Calculated properties

Calculations on Ti3Ni3Li4Sb2O16 (No. 12) with r2SCAN+U yield an E_f of -2.27 eV per atom.
Calculations on Zr4InTe8 (No. 166) with DFT-r2SCAN yield an E_f of -0.97 eV per atom.
Calculations on Cd4Se3S (No. 121) with r2SCAN+rVV10 yield an E_f of -0.74 eV per atom.
With DFT-r2SCAN, we obtain for margarosanite (PbCa2Si3O9) an E_f of -2.98 eV per atom.
Calculations on nickel carbonate (No. 167) with r2SCAN+U yield an E_f of -1.51 eV per atom. In the lab, NiCO3 (R-3c) shows a formation enthalpy of -694.5 kJ/mol (298.15 K).
With DFT-r2SCAN, we obtain for CrTa2B2 (No. 127) an E_f of -0.73 eV per atom.
With r2SCAN+rVV10, we obtain for ScInSe2 (R-3m) an E_f of -1.36 eV per atom.
Calculations on LaGaGeH (P3m1) with r2SCAN+rVV10 yield an E_f of -0.65 eV per atom.
With r2SCAN+rVV10, we obtain for In4NiMg (No. 140) an E_f of -0.12 eV per atom.
Calculations on Sc3TaRu4 (I4/mmm) with DFT-r2SCAN yield an E_f of -0.66 eV per atom.
With DFT-r2SCAN, we obtain for AlNiY2Ge5 (No. 38) an E_f of -0.56 eV per atom.
With DFT-r2SCAN, we obtain for In9Au4Ca11 (No. 65) an E_f of -0.68 eV per atom.